DFT results

* ordered Hf₀.₂₅Ti₀.₇₅O₂ [Cm], +2% biaxial strain parallel to (001), zero out-of-plane strain: PBEsol conduction-band effective mass 0.73 m0
* Na₆H₄ClF [C2/m]: HSE06 conduction-band effective mass 0.50 m0
* sodium lanthanum silver chloride NaLaAg₂Cl₆ [R3], P = 6 GPa: r²SCAN conduction-band effective mass 0.59 m0
* PbIBr₂ [C2/m]: HSE06+D3 conduction-band effective mass 0.89 m0
* strontium tungsten selenide SrW₂Se₆ [C2/m]: r²SCAN (remark: doubtful) conduction-band effective mass 0.42 m0
* C₂H₁₈CdN₂O₁₂S₂ [P1̄], P = 0.5 GPa: HSE06+D3(BJ) conduction-band effective mass 0.81 m0
* Ag₂ZnSiO₄ [Pc]: PBEsol conduction-band effective mass 0.31 m0
* K₂TeCl₄Br₂ [I4/mmm]: PBEsol conduction-band effective mass 0.46 m0
* C16H4Cl4N4 [P-1], at 4 GPa: SG4 conduction-band effective mass 1.42 m0
* beta-O [R3̄m], +2% biaxial strain parallel to (0001), zero out-of-plane strain: HSEsol conduction-band effective mass 2.75 m0
* ordered CuAlSi₀.₅Ge₀.₅Se₄ [C2]: PBEsol (remark: doubtful) conduction-band effective mass 0.26 m0
* C₆H₈N₂O₂ [P2₁/c]: rVV10 conduction-band effective mass 2.49 m0